wurtzite aluminium nitride, (Ge_Al–V_Al) defect complex, charge -2, atom: N with 1 Ge at 1.79 Å and 2 Al at 1.82 Å, 1.8 Å from the defect
functional: PBEsol ΔSCF on r²SCAN geometries
remark: such values missed their lab check
E_B(N 1s) − E_B(N 1s, perfect crystal): -1.49 eV

(101)-oriented α-cristobalite SiO2 with a single-silanol surface concentration of 4.9 × 10¹⁴ cm⁻², N atom (in C3H10N, which has no bond to the surface; bonded to 2 H and 2 C; donating 2 H bonds to O) of reacted HNEtMe (turned into C3H10N (with H from the slab, with no bond to the surface)), adsorbed at an areal density of 0.61/nm²
functional: r²SCAN ΔSCF on r²SCAN+rVV10 geometries
remark: not checked against measurements; other products may be lower
core-level N 1s binding-energy shift (relative to N bonded to H and 2 C in gaseous HNEtMe): 2.20 eV
initial-state part of the N 1s shift (relative to N bonded to H and 2 C in gaseous HNEtMe): 3.13 eV
final-state (screening) part of the N 1s shift (relative to N bonded to H and 2 C in gaseous HNEtMe): -0.93 eV

Si(100)-(2×1), with one Cl on each dimer atom, N atom (in N2, which has no bond to the surface; bonded to N; one of 2 alike) of reacted N2O (split into N2 (with no bond to the surface) and O (on Si)), coverage 0.85 per nm²
functional: HSE06 ΔSCF on r²SCAN+rVV10 geometries
remark: not checked against measurements; other products may be lower; less sure, as electrons probably drifted into a level that the hole pulls down; a charge-transfer final state, so the main line may lie higher
N 1s core-level shift (CLS) from N bonded to N in the free N2O molecule: -1.56 eV

wurtzite gallium(III) nitride, point defect Pt_i, charge 0, atom: N with 3 Ga at 1.87 to 1.96 Å and 1 Pt at 2.05 Å, 2.0 Å from the defect
functional: HSE06 ΔSCF on r²SCAN geometries
remark: such values missed their lab check
E_B(N 1s) − E_B(N 1s, perfect crystal): -0.63 eV

pristine NiSi(010) in the Pnma setting with b as the smallest lattice parameter, N atom (in N2; bonded to N) of reacted N2O (split into N2 (on Ni) and O (on Si)), adsorbed at an areal density of 0.89/nm²
functional: PBEsol ΔSCF on r²SCAN+rVV10 geometries
remark: not checked against measurements; the thin slab distorts; the surface is metastable, as it has a lower form; other products may be lower
ΔE_B(N 1s) vs. N bonded to N in N2O(g), Φ of the adsorbate-free surface added: -4.48 eV

bare β-Si3N4 (0001) surface, N atom (in C9H24HfN3; bonded to 2 C and Hf, and to Si of the surface; N-C 1.50 to 1.51 Å, N-Hf 2.21 Å, N-surface Si 1.96 Å) of the adsorbed product of the step Hf(NEtMe)4 → Hf(NEtMe)3* + NEtMe*, adsorbed at an areal density of 0.67/nm²
functional: PBEsol ΔSCF on r²SCAN+rVV10 geometries
remark: not checked against measurements; the surface is metastable, as it has a lower form; the product may have lower forms
ΔBE(N 1s) relative to N bonded to 2 C and 1 Hf in Hf(NEtMe)4(g): 2.96 eV

BN (space group F-43m), vacancy of N next to interstitial H, charge 0, atom: N with 4 B at 1.55 to 1.59 Å, 2.5 Å from the defect
functional: r²SCAN ΔSCF
remark: such values missed their lab check
E_B(N 1s) − E_B(N 1s, perfect crystal): 0.06 eV
initial-state contribution to the N 1s core-level shift relative to the perfect crystal: 0.20 eV
screening contribution to the N 1s binding-energy shift with respect to the pristine crystal: -0.14 eV

adsorbate-free Ir(111), N atom (in CH3N; bonded to C, and to 3 Ir of the surface) of the adsorbed product of the step NMe2* → NMe* + CH3* (earlier: NMe2 is adsorbed alone), adsorbed at an areal density of 0.98/nm²
functional: RPBE ΔSCF on r²SCAN+rVV10 geometries
remark: not checked against measurements; the product may have lower forms
core-level N 1s binding-energy shift (relative to N bonded to H and 2 C in gaseous HNMe2, after adding the adsorbate-free surface's work function): -1.21 eV